First-principles data

## lithium silver hydride LiAgH₂ (space group I4₁/amd)
PET-MAD-S 1.6 (machine-learned potential) results
remark: doubtful: it relaxed to a cell whose proportions differ from the given one's by over 8%; without LO-TO splitting
maximum zone-center phonon frequency (no LO-TO splitting): 969 cm-1

## manganese aluminum telluride MnAl₂Te₄ (space group Fmm2), biaxial ε∥ = -2.4%, (001) plane
GGA-PBEsol results
lattice parameter a: 8.113 Å
lattice parameter b: 8.138 Å
lattice parameter c: 12.48 Å
calculated density: 4.991 g cm⁻³
average nearest-neighbor distance: 2.629 Å
shortest Te–neighbor distance in the first coordination shell: 2.623 Å

## Mg-Pt compound Mg₂Pt (space group P6₂22), biaxial ε∥ = +2%, (101̄0) plane
r2SCAN meta-GGA results
V/N: 19 Å³/atom

## C₅Si₃ (space group P4̄3m)
B3PW91 results
calculated minimum direct energy gap: 2.865 eV

## indium gallium aluminum nitride InGaAlN₃ (space group Cc)
vdW-DF2 results
harmonic mean of the directional hole effective masses: 0.406 m₀

## NiAs-type SnCu (space group P63/mmc)
r2SCAN meta-GGA results
D(E) averaged from about 0.2 eV below to about 0.2 eV above EF: 0.298 states/eV per atom
mean Fermi speed: 11.73 10⁵ m/s

## Mn-Fe-Co-Ni compound MnFeCoNi (space group Pmm2), biaxial ε∥ = +1.6%, (001) plane
MEAM (force field) results
strain energy: 5.179 meV per atom
average of the two in-plane principal stresses (tension taken as positive): 4.457 GPa

## CdHgSTe (space group Pmm2), biaxial ε∥ = +1%, (001) plane
PBE+D4 results
V/N: 30 Å³/atom

## chromium rhenium sulfide CrReS₄ (space group P2/m)
r2SCAN meta-GGA results
calculated band gap: 0.0 eV

## 2H-germanium, uniaxially strained by -1% along [112̄0]
DFT-LDA results
lowest optical phonon frequency at Γ (imaginary shown as negative): 52.16 cm-1

## ordered Sn₀.₂₅Si₀.₂₅Ge₀.₅ (space group P3m1), biaxial ε∥ = +2%, (0001) plane
GFN1-xTB (tight binding) results
remark: without LO-TO splitting
maximum zone-center phonon frequency (no LO-TO splitting): 295 cm-1

## HfIn₄O₁₄Si₂Zr (space group Cm)
DFT-LDA results
calculated density: 5.802 g cm⁻³
average nearest-neighbor distance: 1.822 Å
lattice parameter a: 11.15 Å
lattice parameter b: 8.652 Å
lattice parameter c: 6.574 Å
angle between the a and c axes of the conventional cell: 114.4 °

## Pb2SiGeN4 (space group P3m1), +1% biaxial strain in the (0001) plane
HSE06@PBE results
calculated minimum direct energy gap: 2.289 eV

## magnesium lutetium oxide MgLu₂O₄ (space group I4/mmm)
DFT-LDA results
electron band mass: 0.49 m₀

## ordered SiAs₀.₅P₀.₅, sheet, +2% in-plane biaxial strain
GGA-PBE results
remark: doubtful
ionization potential (IP): 5.6 eV

## CuAlAsCl (space group R3m), -1.2% biaxial strain in the (0001) plane
GGA-PBEsol results
calculated band gap: 0.9 eV